Simulation summary

According to r2SCAN+rVV10, adsorption system of BH3 on hydroxylated Al2O3(0001) (α phase), 15.3 bridging OH nm^-2 (molecularly adsorbed at 0.73 per nm²) has a shortest bond from adsorbate B to surface O of 1.58 Å and a maximum change in B–H bond length upon adsorption of 0.030 Å.